Calculated properties

With DD-r2SCANH with spin-orbit coupling, we obtain for α-SnSe (Pnma) a calculated energy gap of 1.1 eV. In the lab, it shows a band gap of 0.9 eV (orthorhombic). With r2SCAN+rVV10, we obtain for Li2Ag2Zn (R-3m, No. 166) a calculated energy gap of 0.0 eV. Calculations on Ca2HfO4 (Pbam, No. 55) with HSE06 hybrid DFT yield a calculated energy gap of 5.5 eV. With r2SCAN meta-GGA, we obtain for Li2MgAl5 (I4/mmm) a calculated energy gap of 0.0 eV. With HSE06 hybrid DFT, we obtain for ScIn3S6 (R3, No. 146) a calculated energy gap of 2.4 eV. Calculations on K3U2O7 (I4/mmm, No. 139) with HSE06 hybrid DFT yield a calculated energy gap of 2.0 eV. With HSE06 hybrid DFT, we obtain for Bi15Sc16OsO48 (P1, No. 1) a calculated energy gap of 2.1 eV. With HSE06 hybrid DFT, we obtain for Na2Ga2S3 (C2/m, No. 12) a calculated energy gap of 2.9 eV. With r2SCAN meta-GGA, we obtain for RbPrZnSe3 (Cmcm, No. 63) (remark: 4f levels left out) a calculated energy gap of 2.4 eV. With HSEsol, we obtain for Ag2ZnSnTe3S (Cm, No. 8) a calculated energy gap of 0.5 eV. Calculations on Hf18BC12O5 (Cm) (no spin) with r2SCAN meta-GGA yield a calculated energy gap of 0.0 eV. Calculations on ScCo2GeC (Cmcm, No. 63) with r2SCAN meta-GGA yield a calculated energy gap of 0.0 eV.